- Ta-Ni compound TaNi₅ (No. 65), -2.25% biaxial strain in the (001) plane: PBEsol theoretical VBM–CBM gap 0.00 eV
- Ta2Mo2CN (Pm): PBEsol theoretical VBM–CBM gap 0.00 eV